Simulation summary

copper dialuminide (space group I4/mcm, no. 140), He bound to the Cu vacancy, He next to 10 Al and 3 Cu, one Al atom moved from its own site to a site of Cu by r²SCAN (remark: rough, from a coarse k-mesh) → V_rel 8.5 Å³
wurtzite BeO with Mg on 50% of the cation sites, stress-free, one quasi-random Be24Mg24O48 cell, single domain by LDA (remark: not checked against measurements) → d33 25.6 pm/V, d31 -10.6 pm/V, d15 -3.0 pm/V, clamped-film piezoelectric coefficient d33,f along c 12.16 pm/V
amorphous SiO2 with 4.1 OH per nm², reaction Ru(C6H6)(chd) → Ru(C6H6)* + chd (with further changes of bonds; Ru(C6H6)(chd) = (benzene)(1,3-cyclohexadiene)ruthenium), 1.45 nm² cell by optB88-vdW//r2SCAN+rVV10 (remark: r2SCAN+rVV10 missed its lab check on barriers; a lower path may exist; one patch of a glass that a learned potential made; other bonds change too; the products lie above the transition state; the slab has a lower form) → activation barrier from the adsorbed state 1.62 eV, E_TS relative to the separated reactants 0.33 eV
Hf interstitial (Hf_i) near the interface, m-HfO2(001) on a-SiO2, 1.1 Å into the amorphous SiO2 from interface 2, bonded to 5 O at charge +4, bonded to 6 O at charge -2 by r²SCAN (remark: one site in one model; a metastable level in HSE06; includes a wider rearrangement of the stack; the defect moves or rebonds away from this site; the same calculation in HSE06 missed its lab check) → (+3/+2) charge transition level above the VBM of monoclinic HfO2 1.77 eV, (+2/+1) charge transition level above the VBM of monoclinic HfO2 3.72 eV, (+1/0) charge transition level above the VBM of monoclinic HfO2 2.95 eV
non-crystalline In–Ga–Zn oxide with [In]:[Ga]:[Zn] = 4:2:3, Zn atom (bonded to 4 O; 3.99 Å from the defect) at an O vacancy (charge 0; the missing O was bonded to 1 In, 1 Ga and 1 Zn; nearest metals Ga at 1.6 Å, Zn at 1.7 Å, In at 2.3 Å, In at 3.0 Å and Zn at 3.1 Å) by r²SCAN (remark: such values missed their lab check; a learned potential made the glass) → ⁶⁷Zn NMR quadrupolar coupling parameter C_Q 15.7 MHz, quadrupolar asymmetry parameter η_Q 0.65
Ca in place of Ga at the 180° domain wall on (10-10) in wurtzite GaN, the zigzag inversion boundary IDB*, charge -1, one defect per 99 Å² of wall by PBEsol on r2SCAN+rVV10 geometries (remark: not checked against measurements; uncorrected for its images' field, which can attract the wall) → domain-wall binding energy of the defect (positive = bound) 0.195 eV, magnitude of ΔE between the domains on either side of the wall 0.000 eV
gas-phase reaction Zn(OEt)2 → ZnH(OEt) + MeCHO by ωB97M(2)//PBE0-D3(BJ) (remark: not checked against measurements) → enthalpy of reaction at 298 K 80.5 kJ mol⁻¹
Sb-doped W(100) (one substitutional dopant, site 3.1 Å below the surface) by rev-vdW-DF2 (remark: this method missed its lab check on pure metals) → formation energy of substitutional Sb at the W site relative to SbH3(g) − 3/2 H2(g) and W(s) 0.57 eV, energy of the impurity at this site relative to the same kind of site 4.6 Å deep (negative means more stable here) -0.50 eV